{"compound": "Co4Ta2Nb2Si7", "space_group": "I4/mmm", "method": "PBE", "lattice constant a [angstrom]": 12.57, "length of lattice vector c [angstrom]": 4.981}
{"compound": "CuSnPF", "space_group": "P4/mmm", "method": "PBE", "lattice constant a [angstrom]": 3.974, "length of lattice vector c [angstrom]": 4.527, "D_calc [g/cm^3]": 5.394, "average nearest-neighbor distance [angstrom]": 2.264, "distance from tin to the closest atom in its first coordination shell [angstrom]": 2.264, "longest Sn–neighbour distance in the first coordination sphere [angstrom]": 2.264}
{"compound": "Ga4In5Mn4La11", "space_group": "Cmmm", "method": "PBE", "lattice constant a [angstrom]": 14.68, "cell parameter along the b axis [angstrom]": 21.91, "length of lattice vector c [angstrom]": 4.006}
{"compound": "Zr2HfPb3O9", "space_group": "P3m1", "system": "+1.5% isotropic strain within the (0001) plane", "method": "PBEsol", "lattice constant a [angstrom]": 5.939, "length of lattice vector c [angstrom]": 7.179, "D_calc [g/cm^3]": 8.529, "average nearest-neighbor distance [angstrom]": 2.116, "distance from hafnium to the closest atom in its first coordination shell [angstrom]": 2.030, "longest Hf–neighbour distance in the first coordination sphere [angstrom]": 2.153}